Calculated properties

| Compound | Case | Theory | Remark | Result |
|---|---|---|---|---|
| P21/c Hf0.5Zr0.5O2 with 12.5% of the cations replaced by La and 12.5% by Nb | cell and ions relaxed to zero stress, single Hf12Zr12La4Nb4O64 SQS cell | r2SCAN+rVV10 | the monoclinic phase is strongly distorted | average clamped static dielectric constant 23.4; minimum principal static dielectric constant (clamped, constant strain) 18.0; intermediate principal clamped static permittivity ε^S 23.2; maximum principal value of the clamped static dielectric tensor (constant strain) 29.0 |
| Sc-doped rutile TiO2 with 2 Sc replacing Ti and 1 O vacancy per 8 formula units | lowest-energy configuration found, (001) film under -2% biaxial strain, space group Imm2, ideal rutile axes with a ≤ b, single domain, 0 K, constant strain | LDA | the same calculation in r2SCAN+rVV10 missed its lab check; undoped rutile TiO2 comes out much too soft | average static dielectric constant 37.6; static dielectric constant ε_s normal to the film plane 41.2; static ε_r (E ∥ a) 35.8; static permittivity ε_b 35.8; static permittivity parallel to the c axis 41.2 |
| P21/c monoclinic phase of HfO2 with Sr dopants at 3.12% of cation sites and charge-neutralizing O vacancies at 1.56% of sites | epitaxial constraint: polar phase (001), biaxial strain 0%, orientation of lowest energy for this phase, 1 SQS, Hf31SrO63 | r²SCAN | not checked against measurements | average clamped static dielectric constant 17.9; static ε_zz at fixed strain, z along the film normal, the long axis along z and the twofold axis normal to z 15.3; ε_∞ (mean) 4.52; minimum principal static dielectric constant (clamped, constant strain) 14.9; intermediate principal clamped static permittivity ε^S 19.2; maximum principal value of the clamped static dielectric tensor (constant strain) 19.5 |
| polar orthorhombic (Pca21) Hf0.5Zr0.5O2 with Ca on 3.12% of the cation sites and compensating vacancies on 1.56% of the O sites | (111) film at +1% biaxial strain, one quasi-random Zr16Hf15CaO63 cell | r2SCAN+rVV10 | not checked against measurements | average clamped static dielectric constant 24.1; out-of-plane static dielectric constant at fixed strain 23.7; ε_∞ (mean) 4.83; ε_a at fixed strain (static, long axis) 20.7; κ along b (static, fixed strain) 25.5; polar-axis (c) static dielectric constant, strain-clamped 26.0 |
| polar orthorhombic (Pca21) Hf0.5Zr0.5O2 with S on 6.25% of the anion sites | stress-free, one quasi-random Hf16Zr16O60S4 cell | r2SCAN+rVV10 | - | average clamped static dielectric constant 25.6; ε_a at fixed strain (static, long axis) 22.0; κ along b (static, fixed strain) 25.0; polar-axis (c) static dielectric constant, strain-clamped 29.8 |
| rutile TiO2 codoped with 1 Al_Ti and 1 Ta_Ti per 8 f.u. | energetically most favorable arrangement found, (110) epilayer strained to match IrO2, Cm space group, axes of the rutile parent cell with a ≤ b, single-domain fixed-cell response at 0 K | PBEsol | the same calculation in r2SCAN+rVV10 missed its lab check; for one orientation of the dopants; the cell is polar, so this may be a frozen ferroelectric's response; undoped rutile TiO2 comes out much too soft | average static dielectric constant 190; static dielectric constant ε_s normal to the film plane 87.6; static ε_r (E ∥ a) 194; static permittivity ε_b 194; static permittivity parallel to the c axis 184 |
| polar o-HfO2 with 6.25% of the cations replaced by Sc and 1.56% of the O sites left vacant as compensation | (111)-oriented film at -2% biaxial strain, single Hf30Sc2O63 special quasirandom structure | r2SCAN+rVV10 | not checked against measurements | average clamped static dielectric constant 19.8; out-of-plane static dielectric constant at fixed strain 20.7; ε_∞ (mean) 4.71; ε_a at fixed strain (static, long axis) 17.6; κ along b (static, fixed strain) 20.7; polar-axis (c) static dielectric constant, strain-clamped 20.9 |
| Sr,Mo-codoped polar orthorhombic ZrO2 (Pca2₁) with 3.12% Sr and 3.12% Mo on the cation sites | cell and ions relaxed to zero stress, single Zr30SrMoO64 SQS cell | LDA | - | average clamped static dielectric constant 26.1; ε_a at fixed strain (static, long axis) 22.5; κ along b (static, fixed strain) 28.2; polar-axis (c) static dielectric constant, strain-clamped 27.6 |
| (Al, H) co-doped rutile TiO2 (1 Ti-site Al and 1 interstitial H in 8 f.u.) | lowest-energy ordering identified, epitaxial (001) film strained biaxially by -2%, P1, parent rutile axes with a ≤ b, single-domain state at T = 0 K, strain held fixed | PBEsol | the same calculation in r2SCAN+rVV10 missed its lab check; undoped rutile TiO2 comes out much too soft | average static dielectric constant 141; static dielectric constant ε_s normal to the film plane 138; static ε_r (E ∥ a) 121; static permittivity ε_b 163; static permittivity parallel to the c axis 138 |
| P21/c monoclinic phase of ZrO2 with Mn dopants at 6.25% of cation sites and charge-neutralizing O vacancies at 3.12% of sites | cell and ions relaxed to zero stress, single Zr30Mn2O62 SQS cell | r²SCAN | - | average clamped static dielectric constant 19.7; minimum principal static dielectric constant (clamped, constant strain) 16.7; intermediate principal clamped static permittivity ε^S 20.7; maximum principal value of the clamped static dielectric tensor (constant strain) 21.8 |
| polar orthorhombic (Pca21) ZrO2 with Mg on 3.12% of the cation sites and compensating vacancies on 1.56% of the O sites | (111) film at 0% biaxial strain, one quasi-random Zr31MgO63 cell | r²SCAN | not checked against measurements | average clamped static dielectric constant 25.8; out-of-plane static dielectric constant at fixed strain 26.1; ε_∞ (mean) 4.95; ε_a at fixed strain (static, long axis) 21.6; κ along b (static, fixed strain) 27.5; polar-axis (c) static dielectric constant, strain-clamped 28.3 |
| tetragonal (P42/nmc) HfO2 doped with 25 at.% Sn (cation basis) | cell and ions relaxed to zero stress, single Hf24Sn8O64 SQS cell | LDA | the same calculation in r2SCAN+rVV10 missed its lab check | average clamped static dielectric constant 53.7; minimum principal static dielectric constant (clamped, constant strain) 17.1; intermediate principal clamped static permittivity ε^S 62.4; maximum principal value of the clamped static dielectric tensor (constant strain) 81.7 |
| rutile-type TiO2–SiO2 superlattice with (110) interfaces | 1 and 1 cation planes in turn, stress-free, space group Pmm2, the ideal rutile cell's axes a ≤ b, single domain at 0 K and fixed strain | r2SCAN+rVV10 with PBEsol's Born charges and ε∞ | this method missed its lab check; the cell is polar, so this may be a frozen ferroelectric's response; undoped rutile TiO2 comes out much too soft | average static dielectric constant 40.4; out-of-plane static dielectric constant 24.9; static ε_r (E ∥ a) 35.3; static permittivity ε_b 35.3; static permittivity parallel to the c axis 50.6 |
| P42/nmc-phase HfO2 whose cation sites are 9.38% Be and whose O sites are 4.69% vacant, the vacancies compensating the dopant | cell and ions relaxed to zero stress, single Hf29Be3O61 SQS cell | HSE06 | the same calculation in r2SCAN+rVV10 missed its lab check; the tetragonal cell is distorted, and is tetragonal only on average | average clamped static dielectric constant 26.9; minimum principal static dielectric constant (clamped, constant strain) 19.2; intermediate principal clamped static permittivity ε^S 23.0; maximum principal value of the clamped static dielectric tensor (constant strain) 38.5 |
| perovskite SrTiO3 with 1 Hf for Ti in 4 formula units | (110) film clamped to the lattice of SrRuO3, space group P1, pseudocubic axes a ≤ b, single domain at 0 K and fixed strain | LDA | the same calculation in r2SCAN+rVV10 missed its lab check; a very soft mode makes the permittivity uncertain normal to the film; for one orientation of the dopants; the cell is polar, so this may be a frozen ferroelectric's response; omits the quantum motion that keeps real SrTiO3 non-polar | average static dielectric constant 202; static dielectric constant ε_s normal to the film plane 261; static ε_r (E ∥ a) 189; static permittivity ε_b 269; static permittivity parallel to the c axis 147 |
| polar orthorhombic (Pca21) Hf0.5Zr0.5O2 with Sc on 12.5% of the cation sites and Ta on 12.5% of the cation sites | stress-free, one quasi-random Hf12Zr12Sc4Ta4O64 cell | HSE06 | - | average clamped static dielectric constant 23.5; ε_a at fixed strain (static, long axis) 20.4; κ along b (static, fixed strain) 25.5; polar-axis (c) static dielectric constant, strain-clamped 24.6 |
| tetragonal (P42/nmc) HfO2 doped with 6.25 at.% Si (cation basis) | epitaxial constraint: polar phase (111), biaxial strain +2%, orientation of lowest energy for this phase, 1 SQS, Hf30Si2O64 | LDA | the same calculation in r2SCAN+rVV10 missed its lab check; the tetragonal cell is distorted, and is tetragonal only on average | average clamped static dielectric constant 27.4; static κ normal to the film at fixed strain, fourfold axis about 55° off the film normal 25.6; minimum principal static dielectric constant (clamped, constant strain) 21.2; intermediate principal clamped static permittivity ε^S 28.3; maximum principal value of the clamped static dielectric tensor (constant strain) 32.7 |
| P21/c monoclinic phase of ZrO2 with Sc dopants at 6.25% of cation sites and charge-neutralizing O vacancies at 1.56% of sites | epitaxial constraint: polar phase (111), biaxial strain +1%, orientation of lowest energy for this phase, 1 SQS, Zr30Sc2O63 | PBEsol | not checked against measurements | average clamped static dielectric constant 21.8; static permittivity normal to the film at fixed strain, with its long axis at about 55° to the film's normal, its twofold axis at about 55° to the film's normal and the normal within its obtuse angle 22.9; ε_∞ (mean) 5.45; minimum principal static dielectric constant (clamped, constant strain) 19.3; intermediate principal clamped static permittivity ε^S 22.5; maximum principal value of the clamped static dielectric tensor (constant strain) 23.5 |
| polar orthorhombic (Pca21) Hf0.25Zr0.75O2 with Ce on 6.25% of the cation sites | stress-free, one quasi-random Zr23Hf7Ce2O64 cell | r2SCAN+rVV10 | - | average clamped static dielectric constant 25.2; ε_a at fixed strain (static, long axis) 21.7; κ along b (static, fixed strain) 26.9; polar-axis (c) static dielectric constant, strain-clamped 27.1 |
| P21/c Hf0.5Zr0.5O2 with 3.12% of the cations replaced by In and 3.12% by Ta | cell and ions relaxed to zero stress, single Hf15Zr15InTaO64 SQS cell | PBEsol | - | average clamped static dielectric constant 19.6; minimum principal static dielectric constant (clamped, constant strain) 16.1; intermediate principal clamped static permittivity ε^S 20.4; maximum principal value of the clamped static dielectric tensor (constant strain) 22.4 |
| tetragonal (P42/nmc) HfO2 with uncompensated vacancies on 3.12% of the O sites | clamped to the polar phase's (111) plane at 0% biaxial strain, in its own lowest orientation, Hf32O62 cell | r²SCAN | the same calculation in r2SCAN+rVV10 missed its lab check; the tetragonal cell is distorted, and is tetragonal only on average; functionals disagree widely | average clamped static dielectric constant 35.8; static κ normal to the film at fixed strain, fourfold axis about 55° off the film normal 31.5; minimum principal static dielectric constant (clamped, constant strain) 19.0; intermediate principal clamped static permittivity ε^S 38.6; maximum principal value of the clamped static dielectric tensor (constant strain) 49.9 |
| t-phase ZrO2 (space group P42/nmc) with 12.5 cation% Y and 12.5 cation% Ta | cell and ions relaxed to zero stress, single Zr24Y4Ta4O64 SQS cell | LDA | the same calculation in r2SCAN+rVV10 missed its lab check | average clamped static dielectric constant 34.3; minimum principal static dielectric constant (clamped, constant strain) 25.7; intermediate principal clamped static permittivity ε^S 37.9; maximum principal value of the clamped static dielectric tensor (constant strain) 39.4 |
| aluminum- and fluorine-doped tetragonal HfO2 (space group P42/nmc) with Al on 3.12% of the cation sites and F on 1.56% of the anion sites | cell and ions relaxed to zero stress, single Hf31AlO63F SQS cell | r²SCAN | the same calculation in r2SCAN+rVV10 missed its lab check; the tetragonal cell is distorted, and is tetragonal only on average; functionals disagree widely | average clamped static dielectric constant 28.1; minimum principal static dielectric constant (clamped, constant strain) 17.7; intermediate principal clamped static permittivity ε^S 33.0; maximum principal value of the clamped static dielectric tensor (constant strain) 33.5 |
| ZrO2:N in the monoclinic P21/c phase, N on 3.12% of the anion sublattice, compensating V_O on 1.56% of sites | coherent with the polar phase's (001) plane at -2% biaxial strain, in its own energetically preferred orientation, Zr32O61N2 simulation cell | PBEsol | not checked against measurements | average clamped static dielectric constant 19.6; static ε_zz at fixed strain, z along the film normal, the long axis along z and the twofold axis normal to z 16.9; ε_∞ (mean) 5.43; minimum principal static dielectric constant (clamped, constant strain) 16.7; intermediate principal clamped static permittivity ε^S 20.7; maximum principal value of the clamped static dielectric tensor (constant strain) 21.3 |